* Cl substituting for Co at the coincidence interface of Si-terminated CoSi2(111) with bcc Ta(110), substituting on the most open Co site, one solute atom per 1.22 nm², matched at 5:8 surface cells, rotated by 24.7°, Ta strained by 0.5% and -1.5%: DFT-r2SCAN (remark: not checked against measurements; an idealized interface, with no sites tried inside the Ta; the solute relaxes over 1 Å off that site) segregation energy relative to a substitutional site in bulk CoSi2 (negative = favorable segregation) -0.69 eV
* molybdenum substituted for silicon at the coincidence interface between silicon-terminated CoSi2(111) and nitrogen-terminated WC-structured TaN(0001), substituting on the most open Si site, one solute atom per 0.86 nm², matched at 7:12 surface cells, rotated by 10.9°, TaN strained by -2.2% and -2.2%: DFT-r2SCAN (remark: not checked against measurements; an idealized interface, with no sites tried inside the TaN; a lower structure may exist; the clean interface may be only metastable) segregation energy relative to a substitutional site in bulk CoSi2 (negative = favorable segregation) 0.27 eV
* Cu on the Co site at the CSL interface between Si-terminated CoSi2(111) and Si-terminated 3C-SiC(111), substituting on the most open Co site, one solute atom per 1.10 nm², matched at 9:13 surface cells, rotated by 13.9°, SiC strained by 1.5% and 1.5%: DFT-r2SCAN (remark: not checked against measurements; an idealized interface, with no sites tried inside the SiC) segregation energy relative to a substitutional site in bulk CoSi2 (negative = favorable segregation) 0.08 eV